Computed values

| compound | space group | case | functional | remark | result | observed |
|---|---|---|---|---|---|---|
| KNaTaNbO6 | F-43m | - | MACE-MPA-0 (machine-learned potential) | doubtful: the cell and its end members may not have kept one structure | mixing energy relative to K2TaNbO6 and Na2TaNbO6 in the Fm-3m structure 3.665 meV/atom | - |
| ZnSb2 | #205 | - | PET-OMat-S (machine-learned potential) | - | volume per atom 25 Å³ per atom | - |
| rutile ZnF2 (110) | - | 10.2 Å thick layer | PBEsol+D3 | - | calculated minimum vertical band gap 3.388 eV | bulk ZnF2 (P42/mnm): band gap = 7.0 eV |
| CsCl | - | (110)-oriented film, approximately 8 Å thick | DFT-PBEsol | - | calculated minimum vertical band gap 4.672 eV | - |
| In4AsSb2P | #6 | - | DFT (r2SCAN) | - | maximum zone-centre phonon frequency ω_max of the modelled cell 291.3 cm^-1; mixing energy relative to In4AsSb3 and In4AsP3 in the Amm2 structure 32.28 meV/atom | - |
| ordered Ga0.25Al0.75N (11-20) | #156 | 4.7 Å thick layer | DFT-PBE | - | CBM depth below vacuum 3.7 eV | - |
| LiFeO2 | #141 | - | DFT-PBEsol | - | lattice constant a 3.991 Å; c lattice constant 8.098 Å; density 4.881 g/cc; nearest-neighbor distance averaged over all atoms 1.950 Å; minimum distance between any two atoms 1.935 Å | a = 4.057, c = 8.759 Å (tetragonal α-LiFeO2 structure); LiFeO2 (cubic, Fm-3m): density = 4.368 g/cm³ (single crystal) |
| α-PbF2 (001) | #62 | 15.7 Å thick layer | HSE06@PBE | - | calculated minimum vertical band gap 5.907 eV | bulk PbF2 (cubic, Fm-3m): band gap = 5.0 eV |
| InGaSeTe | #160 | two-dimensional crystal, thickness of 2 layers | PET-OMAD-S+D3(BJ) (machine-learned potential) | - | cleavage energy E_cl 0.5 J/m^2 | - |
| TaWS3Te | P3m1 | neutral Te vacancy, 24-atom cell | rev-vdW-DF2 | doubtful: the cell isn't fully relaxed | electronic density of states near the Fermi level (within about 0.4 eV) 0.471 states/eV per atom | - |
| wurtzite SiGe | P63mc | (11-20) surface, 5.9 Å film, hydrogen-capped | SevenNet-0 (machine-learned potential) | - | surface energy referenced to the bulk and molecular H2 0.134 J/m^2 | - |
| B3NP2 (100) | #44 | 6.0 Å thick layer | hybrid DFT (HSE06) | - | calculated minimum vertical band gap 2.272 eV | - |